Calculated properties

We ran r2SCAN meta-GGA on Ta10BaS4 [P4/mmm, tetragonal] and found that its volume is 19.5 Å³ per atom.

When W8Al3N16 [R-3m, rhombohedral] is calculated with r2SCAN meta-GGA, the density is 11.44 g/cm³, the decomposition energy ΔEd (compound minus competing phases) is 130 meV/atom, the E_coh is 6.25 eV per atom and the electronic density of states at the Fermi level N(EF) is 0.16 per eV per atom.

When pyrite-type platinum diarsenide is calculated with rev-vdW-DF2, the density is 10.43 g/cm³. In the lab, PtAs2 (Pa-3) shows a density of 10.778 g/cm³ (pyrite, 298 K, X-ray diffraction).

We ran HSE06 hybrid DFT on AlBe2SbTe2 [Cc, monoclinic] and found that its calculated VBM–CBM gap is 2.16 eV.

When HgTi [P4/nmm, tetragonal] (no spin) is calculated with r2SCAN meta-GGA, the density is 10.86 g/cm³, the E_coh is 2.61 eV per atom and the electronic density of states at the Fermi level N(EF) is 0.713 per eV per atom.

When HgTe [Pnnm] is calculated with the study of doping limits (r²SCAN+rVV10, against HSE06's band edges), the p-type doping limit above the VBM is -0.18 eV and the n-type Fermi-level pinning position below the conduction band edge is -0.11 eV.

When Mo2O5 [C2/m] is calculated with r²SCAN+U, the calculated VBM–CBM gap is 1.43 eV.

When Zn2SbB3O9 [C2/c, monoclinic] is calculated with r²SCAN+rVV10, the enthalpy of formation is -2.12 eV per atom.

When CoNiO2 [R-3m, rhombohedral] is calculated with r²SCAN+U, the volume is 9.7 Å³ per atom.

We ran r2SCAN meta-GGA on Zr2Mg2N [P-3m1, trigonal] and found that its density is 4.27 g/cm³, its decomposition energy ΔEd (compound minus competing phases) is 26 meV/atom, its E_coh is 4.72 eV per atom and its electronic density of states at the Fermi level N(EF) is 0.47 per eV per atom.

We ran r2SCAN meta-GGA on a neutral vacant nitrogen site (Va_N) in Hf2CrN4 [P63/mmc, hexagonal] and found that its vacancy-induced change in total magnetic moment is 3.74 μB.

When SnInS2Cl [Pnma, orthorhombic] is calculated with r²SCAN+rVV10, the enthalpy of formation is -0.82 eV per atom.

We ran DFT (PBEsol) on Th2CH2 [P-3m1, trigonal] and found that its enthalpy of formation is -0.56 eV per atom.

We ran r2SCAN meta-GGA on SnSr4NaSe3S [Pmmn, orthorhombic] and found that its modulus of rigidity is 22 GPa and its tensile modulus is 56 GPa.

We ran r2SCAN meta-GGA on Sn6AgCu5Li11Na [P3m1, trigonal] and found that its volume is 16.1 Å³ per atom.

When a (112) slab of WV [Imma, orthorhombic] is calculated with r2SCAN meta-GGA, the vacuum work function is 4.88 eV.

When Hf6Na2CsN9 [C2/m, monoclinic] is calculated with r2SCAN meta-GGA, the enthalpy of formation is -1.54 eV per atom.

We ran r2SCAN meta-GGA on a silver interstitial defect (Ag_i) in InBaF5 [P21/c, monoclinic] and found that its change in total cell magnetisation on addition of one silver atom is 0.00 μB.

We ran HSE06 hybrid DFT on famatinite Cu3SbS4 [I-42m, tetragonal] and found that its magnetic moment per atom is 0.00 μ_B/atom.

We ran r2SCAN meta-GGA on a (001) slab of HfSiAs [P4/nmm, tetragonal] and found that its vacuum work function is 5.12 eV.

When BiSr4LiTe3 [P-3m1, trigonal] is calculated with r²SCAN+rVV10, the magnetic moment per atom is 0.00 μ_B/atom.

We ran an optimally tuned hybrid (PBE-based, with a spin-orbit correction) on ordered Ga0.8Al0.2N [I-4m2, tetragonal] and found that its calculated optimally tuned hybrid-functional separation between the lowest direct gap and the fundamental gap is 0.00 eV.

We ran HSE06, as a correction to r²SCAN+rVV10 on the (11-20) surface of HgZn6O7 [P63] and found that its IP_HSE06 is 6.87 eV and its electron affinity (EA) from the HSE06 hybrid functional is 5.18 eV.

We ran r²SCAN+rVV10 on a (101) slab of AlKTe2 [I-42d, tetragonal] and found that its surface energy γ is 0.38 J m-2.

When V3NdCa4O13 [P-3, trigonal] is calculated with r²SCAN+U (remark: 4f moments left out), the magnetic moment per atom is 0.00 μ_B/atom.

When Mo2NiO7 [P-3, trigonal] is calculated with r²SCAN+U+rVV10, the magnetic moment per atom is 0.00 μ_B/atom.

When wurtzite AlSb [P63mc] is calculated with HSE06 with spin-orbit coupling, the calculated VBM–CBM gap is 1.41 eV. In the lab, AlSb (zincblende, F-43m) shows a band gap of 1.58 eV (300 K).

When Ni2MoTa3N [Fd-3m, cubic] is calculated with r2SCAN meta-GGA, the B0 is 274 GPa.

When NiMgLu2O6 [P21/c, monoclinic] is calculated with r²SCAN+U, the density is 8.49 g/cm³ and the decomposition energy ΔEd (compound minus competing phases) is 22 meV/atom.

When Nb6Sc10C15 [Im-3m, cubic] is calculated with r2SCAN meta-GGA, the magnetic moment per atom is 0.02 μ_B/atom.

When In3Mg2AgLi2S8 [P-4, tetragonal] is calculated with derived from HSE06, and from the study of doping limits (r²SCAN, against HSE06's band edges), the energy difference between the n-type and p-type doping limits is 1.14 eV.

When monoclinic ZrO2 [P21/c] is calculated with r2SCAN meta-GGA, the density is 5.78 g/cm³, the decomposition energy ΔEd (compound minus competing phases) is -364 meV/atom and the E_coh is 7.53 eV per atom. In experiments on it, the density is 5.7 g/cm³ (monoclinic, given as specific gravity) and the cohesive energy is 7.63 eV per atom (monoclinic, atomization enthalpy at 298 K, thermochemical cycle).